Simulation summary

## HfZrCN (space group #160)
r2SCAN results
lattice parameter a: 3.260 angstrom
lattice parameter c: 16.00 angstrom

## BiSbSe$_2$Te, As$_{Se}$ (next to 1 Bi and 2 Sb) in a sheet, substitution level 1/8
LDA results
lattice parameter a: 4.071 angstrom
b lattice parameter: 7.095 angstrom
height difference Δz between the highest and lowest atoms: 7.266 angstrom
⟨d$_{NN}$⟩ (dopant site, 3-fold coordination): 2.762 angstrom
ΔA$_{atom}$/A$_{atom}$: -1.137 %

## WSSe (space group #6)
PBE+D3(BJ) results
lattice parameter a: 5.568 angstrom
b lattice parameter: 3.217 angstrom
lattice parameter c: 12.49 angstrom

## HgZnSSe (space group #156)
r2SCAN results
lattice parameter a: 4.087 angstrom
lattice parameter c: 6.738 angstrom

## RuHf$_2$NbO$_8$ (space group #35)
PBE results
lattice parameter a: 6.796 angstrom
b lattice parameter: 6.812 angstrom
lattice parameter c: 6.278 angstrom

## gallium(III) arsenide (GaAs), Te$_{As}$, substitution level 1/16
PBE results
lattice parameter a: 5.821 angstrom
⟨d$_{NN}$⟩ (dopant site, 4-fold coordination): 2.737 angstrom
relative variation of the volume per atom: 2.826 %

## ordered InP$_{0.6}$As$_{0.4}$ (space group #8)
r2SCAN results
lattice parameter a: 14.04 angstrom
b lattice parameter: 4.235 angstrom
lattice parameter c: 10.37 angstrom
conventional unit cell angle β: 119.5 degrees

## corundum V2O3 (space group R-3c)
PBEsol results
lattice parameter a: 4.781 angstrom
lattice parameter c: 14.24 angstrom
density: 5.296 g cm⁻³
mean distance to the closest neighbouring atom: 1.949 angstrom
minimum nearest-neighbour distance: 1.949 angstrom
expt.: a = 4.99, c = 13.98 Å (karelianite), density = 4.87 g/cm³ (293 K)